First-principles data

Calculations on La5Ag2Ga2 (space group Cmce) with r²SCAN yield a V_zz(Ag) of 6.28 ×10²¹ V/m², a silver electric field gradient (EFG) asymmetry parameter of 0.55, a V_zz(Ga) of -1.38 ×10²¹ V/m², a gallium electric field gradient (EFG) asymmetry parameter of 0.44, an absolute value of eQV_zz/h at the gallium nucleus of 5.69 MHz and a highest nuclear quadrupole resonance frequency of gallium of 2.94 MHz.
Calculations on Ta2VMo (space group No. 123) with r²SCAN yield a V_zz(Ta) of -0.54 ×10²¹ V/m², a tantalum electric field gradient (EFG) asymmetry parameter of 0.00, an absolute value of eQV_zz/h at the tantalum nucleus of 41.2 MHz, a highest nuclear quadrupole resonance frequency of tantalum of 8.83 MHz, a V_zz(V) of 0.09 ×10²¹ V/m² and a vanadium electric field gradient (EFG) asymmetry parameter of 0.00.
With r²SCAN, we obtain for ErNiGe3 (space group No. 65) a V_zz(Ni) of -3.28 ×10²¹ V/m², a nickel electric field gradient (EFG) asymmetry parameter of 0.14, an absolute value of eQV_zz/h at the nickel nucleus of 12.9 MHz and a highest nuclear quadrupole resonance frequency of nickel of 6.45 MHz.
With r²SCAN, we obtain for Ba2CoPdN (space group No. 123) a V_zz(Ba) of -21.9 ×10²¹ V/m², a barium electric field gradient (EFG) asymmetry parameter of 0.95, an absolute value of eQV_zz/h at the barium nucleus of 125 MHz, a highest nuclear quadrupole resonance frequency of barium of 71.3 MHz, a V_zz(Co) of -1.79 ×10²¹ V/m² and a cobalt electric field gradient (EFG) asymmetry parameter of 0.00.